{"formula": "orthorhombic CaAg₂", "sg": "No. 74", "case": "+3% biaxial strain in the (010) plane, other dimensions held", "xc": "HSE06 hybrid DFT", "theoretical band gap Eg [eV]": 0.00}
{"formula": "monoclinic ordered MoGe₀.₅Si₁.₅", "sg": "No. 5", "xc": "optB88-vdW", "remark": "doubtful: it includes the strain energy of another functional's geometry", "heat of formation [eV atom⁻¹]": -0.11}
{"formula": "monoclinic K₄H₂ClBr", "sg": "No. 10", "case": "at 6 GPa", "xc": "DFT-LDA", "theoretical band gap Eg [eV]": 3.85}
{"formula": "rhombohedral ordered Sr₀.₅Ca₀.₅Cl", "sg": "No. 166", "xc": "r2SCAN meta-GGA", "atomic volume [Å3/atom]": 37.0}
{"formula": "tetragonal Hf₂MnRh", "sg": "No. 123", "case": "+0.8% uniaxial strain along [110]", "xc": "r2SCAN meta-GGA", "theoretical band gap Eg [eV]": 0.00}
{"formula": "trigonal InAlPAs", "sg": "No. 156", "xc": "GFN1-xTB (tight binding)", "atomic volume [Å3/atom]": 23.7}
{"formula": "trigonal Ag₂InGaO₄", "sg": "No. 164", "xc": "MS-B86bl", "atomic volume [Å3/atom]": 13.7}
{"formula": "orthorhombic Cs₂NaLiTeSe", "sg": "No. 24", "xc": "DFT (PBEsol)", "electron effective mass [m_e]": 0.24}
{"formula": "trigonal CsK₂ScP₂O₈", "sg": "No. 164", "case": "-1.2% uniaxial strain along [11-20]", "xc": "r2SCAN meta-GGA", "static k value": 9.2}
{"formula": "monoclinic Sc₆Bi₂SbS₃", "sg": "No. 12", "case": "+0.8% uniaxial strain along [010]", "xc": "optB88-vdW", "theoretical band gap Eg [eV]": 0.00}
{"formula": "tetragonal CaRh₂GeP", "sg": "No. 107", "xc": "DFT (PBEsol)", "remark": "without LO-TO splitting", "highest phonon wavenumber at q = 0 (without LO–TO splitting) [cm-1]": 370}
{"formula": "Al4NPAs2", "sg": "P-42m", "case": "+2% biaxial strain in the (001) plane, other dimensions held", "xc": "TM", "remark": "doubtful: the gap is so narrow that the bands may be crossed or inverted", "theoretical smallest direct gap [eV]": 0.133}